Calculated properties

1. Na3 Te4 V1 [P-43m, No. 215]: PBEsol elastic stiffness constant C44 0.43 GPa, Poisson's ratio (Voigt–Reuss–Hill average) 0.388
2. Ba2 Bi2 Cd1 [Cmc2_1, No. 36]: mTASK conduction-band effective mass 0.16 mₑ